Simulation summary

rev-vdW-DF2 gives the transition state for O penetration into the W(110) surface (O overlayer of areal density 10.5 nm⁻² (6 atoms per cell), most weakly held atom between its optimal sites on the surface and no more than 2.15 Å beneath it, remainder left adsorbed) (remark: rough, as the saddle is mainly a motion of other atoms; the saddle leads to a state with another adatom moved) a vibrational frequency of O in the fixed host (lower of two modes across the path) of 657 cm⁻¹ and a vibrational frequency of O in the fixed host (higher of two modes across the path) of 728 cm⁻¹.